r2SCAN-L predicts that the potassium bismuth ruthenium oxide K₂BiRuO₆ (Fm3̄m) has a theoretical band gap of 0.00 eV. GAM gives the lead bismuth sulfide PbBi₂S₄ (R3̄m) a theoretical band gap of 1.11 eV. HSE06 gives SbO₂ (diantimony tetroxide) (C2/c) (in the BiO₂ lattice) a theoretical band gap of 2.78 eV. Experiment gives unstrained SbO2 (phase not stated) an optical gap of 2.95 eV (UV spectroscopy). HSE06 predicts that the silver aluminum titanium telluride AgAlTiTe₄ (I4̄) has a theoretical band gap of 1.40 eV. TM predicts that MgHfNbAg (P4mm) has a theoretical band gap of 0.00 eV. HSE06 predicts that Lu5HfN6 (C2/m) has a theoretical band gap of 0.00 eV. r2SCAN predicts that SiGe4C3 (I-42m) (+3% biaxial strain in the (100) plane) has a theoretical band gap of 0.41 eV. HSE06 predicts that the Nb-W-Mn compound NbWMn₂ (Fm3̄m) has a theoretical band gap of 0.00 eV.